DFT results

Sn2SrO3 (Pcca)
functional: r²SCAN+rVV10
crystallographic density Dx: 4.60 g/cc
energy relative to competing phases: 139 meV atom⁻¹
atomization energy per atom: 4.90 eV per atom

NbHfC2 (R-3m)
functional: r²SCAN
crystallographic density Dx: 10.38 g/cc
energy relative to competing phases: -3 meV atom⁻¹
atomization energy per atom: 7.89 eV per atom
density of states at the Fermi level: 0.31 per eV per atom

Pm15AsSe8O48 (P1)
functional: r²SCAN
crystallographic density Dx: 6.47 g/cc
energy relative to competing phases: 98 meV atom⁻¹

ditungsten boride (W2B) (I4/mcm)
functional: PBEsol
crystallographic density Dx: 17.27 g/cc
energy relative to competing phases: -15 meV atom⁻¹
density of states at the Fermi level: 0.60 per eV per atom
experimental value: density 17.09 g/cm³

ZnCa2N (Cmcm)
functional: r²SCAN
crystallographic density Dx: 3.25 g/cc
energy relative to competing phases: 62 meV atom⁻¹
atomization energy per atom: 3.27 eV per atom
density of states at the Fermi level: 0.35 per eV per atom

CuRuTb (Imma)
functional: r²SCAN+rVV10
crystallographic density Dx: 10.73 g/cc
energy relative to competing phases: -17 meV atom⁻¹
density of states at the Fermi level: 0.56 per eV per atom

Pd3Cu2Se4 (P2_1/c)
functional: PBEsol
crystallographic density Dx: 8.32 g/cc
energy relative to competing phases: 3 meV atom⁻¹
density of states at the Fermi level: 0.24 per eV per atom
experimental value: density 8.02 g/cm³ (jagueite, natural, slightly Ag-bearing, X-ray density)

RhMgGe (P4/nmm)
functional: r²SCAN
crystallographic density Dx: 6.53 g/cc
energy relative to competing phases: 32 meV atom⁻¹
atomization energy per atom: 4.25 eV per atom
density of states at the Fermi level: 0.40 per eV per atom